α-SnO, H–F complex (H_i–F_O), charge state +2
functional: r²SCAN
remark: such values missed their lab check, which had only other elements
initial-state chemical shift of the tin 3d binding energy for one atom 2.1 Å from the centre of the defect, referenced to the perfect lattice: 0.67 eV
initial-state chemical shift of the tin 3d binding energy for one atom 2.2 Å from the centre of the defect, referenced to the perfect lattice: 0.61 eV
initial-state chemical shift of the tin 3d binding energy for one atom 2.6 Å from the centre of the defect, referenced to the perfect lattice: 0.54 eV
initial-state Sn 3d core-level binding-energy shift relative to the perfect crystal (single atom 3.5 Å from the defect center, lower value of the 2 inequivalent sites at that distance): 0.28 eV
initial-state Sn 3d core-level binding energy shift relative to the pristine crystal for an atom 3.5 Å from the defect center (higher value of 2 inequivalent site types at that distance): 0.51 eV
initial-state chemical shift of the tin 3d binding energy for one atom 3.6 Å from the centre of the defect, referenced to the perfect lattice: 0.42 eV